## Nb2N (space group P-31m), platinum incorporated on the niobium sublattice
DFT-r2SCAN results
Bader charge on Pt: -0.98 e
Pt magnetic moment: 0 μ_B
trace of the relaxation volume tensor: 1.6 Å^3
minimum Pt-N distance: 2.32 Å
minimum Pt-Nb distance: 2.67 Å